Calculated properties

Crystal  Case  Theory  Remark  Result
a-InGaZnO4 obtained at a quenching rate of 3 K ps⁻¹  O atom (bonded to 1 In, 1 Ga and 1 Zn at 1.88 to 2.09 Å), quenched structure 3, no defects  HSE06 on r2SCAN geometries  such values missed their lab check; a learned potential made the glass  NQCC C_Q for ¹⁷O 4.44 MHz
α-cristobalite SiO2(101) with 4.9 single silanols per nm²  surface O atom (bonded to H, and to C of the adsorbate; accepting an H bond from O, donating an H bond to O; 1.3 Å above the adsorbate-free surface's top heavy atom) beside reacted butanal (turned into C4H9O2 (with OH from the slab, on Si)), coverage 0.61 per nm²  PBEsol ΔSCF on r2SCAN+rVV10 geometries  its lab check passed, but had no case like this; other products may be lower  O 1s XPS binding energy referred to the vacuum level of the surface before adsorption and calibrated to a single measured peak 538.50 eV; O 1s BE shift from the substrate signal 0.56 eV